Simulation summary

At the DFT-LDA level, AlN (-2% biaxial strain in the (0001) plane) shows a theoretical direct band gap of 4.471 eV. Measurements on unstrained AlN (wurtzite, P63mc) find a band gap of 6.2 eV (298 K).